Computed values

| Compound | Symmetry | Functional | Remark | ΔE relative to P6/mmm [meV/atom] |
|---|---|---|---|---|
| TiCu2 | Fd-3m | LDA | doubtful: it includes the strain energy of another functional's geometry | 132.4 |
| ScZn2 | P-62m, hexagonal | HSEsol | doubtful: it includes the strain energy of another functional's geometry | 15.66 |